optB86b-vdW on r2SCAN geometries gives Fe migration by the vacancy mechanism in RuTi in Pm-3m (on Ru's site, paired with a vacancy of Ru, rich limits set by the pure elements or spontaneous vacancies, ignoring other compounds) (remark: the same calculation in r2SCAN missed its lab check; an upper bound; diffusion in real samples may be far faster) a Q with thermal equilibrium vacancies (Ru-rich limit) of 6.69 eV and a Q with thermal equilibrium vacancies (Ti-rich limit) of 5.16 eV.